Within VASP (mBJ), 10 µm of 3C-C, doped to 5e15 cm⁻³ (remark: an upper limit) is found to have a log10(J_tunnel) at VBR of -20 A/cm².
20 µm of 2H-BP, doped to 4e15 cm⁻³ was studied in Quantum ESPRESSO (PBE) (remark: an upper limit), where its log10(J_tunnel) at VBR equals -20 A/cm².
7e15 cm-3 doped 3C-SiC of thickness 10 µm was studied in Band-to-band tunnelling model with HSE06 gap and PBE momentum matrix elements (remark: an upper limit), where its log10(J_tunnel) at VBR equals -20 A/cm².
Within VASP (mBJ), 1.4 µm of Ga2AsP, doped to 1.5e16 cm⁻³ (remark: an upper limit) is found to have a log10(J_tunnel) at VBR of -20 A/cm².